First-principles data

At the PET-OMAD-S (machine-learned potential) level, orthorhombic ZrHf2Nb intermetallic in Pmm2 shows a formation energy from the elements of 0.1 eV/atom.
According to PBE, trigonal In3P2As in P3m1 (remark: without LO-TO splitting) has a highest phonon wavenumber at q = 0 (without LO–TO splitting) of 310 cm^-1.
According to r²SCAN, trigonal ruthenium cobalt nickel silicide (RuCoNiSi6) in P3m1 (+2% uniaxial strain along [1-100]) has a theoretical bandgap energy of 0.0 eV.
According to LDA, trigonal hafnium titanium sulfide (HfTiS4) in P-3m1 (-1% biaxial strain in the (0001) plane) has a mean atomic volume of 19 Å^3/atom.